Calculated properties

Task: estimate the r2SCAN+rVV10 result for H2 adsorbed on methylated amorphous SiO2 (a model of SiOCH), with 2.8 Si-CH3 and 1.4 OH per nm², carrying the product of O-H* + Mo(MeCp)(CO)2(NO) → O-Mo(CO)2(NO)* + MeCpH (1.45 nm² cell) (remark: one patch of a glass that a learned potential made; the slab may have a lower form).
Answer: change in the cell's dipole moment on adsorption (positive if its positive end points outward) 0.29 e Å, ΔE_ZPE of adsorption 0.11 eV and harmonic adsorption entropy at 250 °C and 1 bar -102 J/(mol K)

Task: estimate the transition-state theory on rev-vdW-DF2//r2SCAN+rVV10 result for the reaction HfCl4 → HfCl3* + Cl* at a full inhibitor layer of methanethiol (bound by MeSH + OH* → CH3S* + H2O; 3.3 per nm²) on OH-terminated amorphous HfO2 (6.7 OH nm⁻²) (1.19 nm² cell, gas at 10 Pa) (remark: not checked against measurements; from a constrained structure, not a true saddle; one patch of a glass that a learned potential made; the constraint may raise the top; the product can fall back, so it assumes a further step that takes 1 s; with estimated vibrations).
Answer: base-10 logarithm of the per-site net rate in s⁻¹ at 150 °C, assuming no competing reactions -3.1, base-10 logarithm of the per-site net rate in s⁻¹ at 250 °C, assuming no competing reactions -4.5 and base-10 logarithm of the per-site net rate in s⁻¹ at 350 °C, assuming no competing reactions -5.9

Q: What does transition-state theory on r2SCAN+rVV10 give for H2 adsorbed on a full inhibitor layer of pyrrole (bound by pyrrole → C4H4N* + ½ H2; 3.9 per nm²) on clean TiN(100) (1.78 nm² cell, gas at 10 Pa) (remark: this method missed its lab check on layers' densities and losses; includes a rearrangement of the surface)?
A: The base-10 logarithm of the equilibrium fractional coverage of the intact adsorbate at 250 °C, without reactions is -9.5.

Task: estimate the rev-vdW-DF2//r2SCAN+rVV10 result for MoCl5 adsorbed on a full inhibitor layer of (dimethylamino)trimethylsilane (bound by SiMe3(NMe2) → SiC3H9* + C2H6N*; 1.2 per nm²), less one molecule per cell, on W(110) + (2×1)-O(3-fold hollow) at θ = 1/2 (1.70 nm² cell) (remark: not checked against measurements).
Answer: E_ads of the molecule (negative = bound) -3.11 eV

Task: estimate the optB88-vdW//r2SCAN+rVV10 result for the reaction HfCp2Me2 → C12H15Hf* + H* (by C-H scission; HfCp2Me2 = bis(cyclopentadienyl)dimethylhafnium) at a full inhibitor layer of trimethoxy(propyl)silane (bound by Si(nPr)(OMe)3 → SiC6H15O3* + ½ H2; 1.9 per nm²) on bare (0001) face of ruthenium (1.57 nm² cell) (remark: not checked against measurements; an unconfirmed saddle; the inhibitors move aside, over an unknown barrier).
Answer: transition-state energy referenced to the reactants at infinite separation 0.79 eV, activation barrier relative to the adsorbed state 1.63 eV and shift of the transition-state energy by the inhibitor, inhibited less uninhibited surface, each at its best site 1.75 eV

Task: estimate the transition-state theory on optB88-vdW//r2SCAN+rVV10 result for the reaction Ru(tmm)(CO)3 → Ru(CO)3* + tmm* (Ru(tmm)(CO)3 = tricarbonyl(trimethylenemethane)ruthenium) at a full inhibitor layer of p-toluidine (bound by toluidine → C7H8N* + ½ H2; 4.0 per nm²), less one molecule per cell, on bare Cu(111) (1.48 nm² cell, gas at 10 Pa) (remark: not checked against measurements; from a constrained structure, not a true saddle; the inhibitors move aside, over an unknown barrier; the product can fall back, so it assumes a further step that takes 1 s; the top may be a constrained point on the way into the layer; with estimated vibrations).
Answer: base-10 logarithm of the per-site net rate in s⁻¹ at 150 °C, assuming no competing reactions -13.9, base-10 logarithm of the per-site net rate in s⁻¹ at 250 °C, assuming no competing reactions -13.8 and base-10 logarithm of the per-site net rate in s⁻¹ at 350 °C, assuming no competing reactions -13.7

Task: estimate the r2SCAN+rVV10 result for the reaction Ge-H* + Hf(NMe2)4 → Ge-Hf(NMe2)3* + HNMe2 (Hf(NMe2)4 = tetrakis(dimethylamido)hafnium) on Si0.5Ge0.5(100), with OH on each dimer's Si and H on its Ge, on alternate sides of the row (1.22 nm² cell) (remark: this method missed its lab check on barriers; one random arrangement of the alloy).
Answer: activation barrier relative to the adsorbed state 0.62 eV and transition-state energy referenced to the reactants at infinite separation -0.51 eV